DFT results

Compound, Space group, experimental value, Theory, Result
monoclinic FeTe2O5Br, "P21/c, No. 14", -, r2SCAN, "lattice constant a 13.525 angstrom; b lattice parameter 6.624 angstrom; unit cell dimension c 14.435 angstrom; ∠(a, c) 108.10 degrees"
skutterudite cobalt triarsenide, -, bulk modulus = 101 GPa (skutterudite), optB86b-vdW, bulk modulus B_0 120 GPa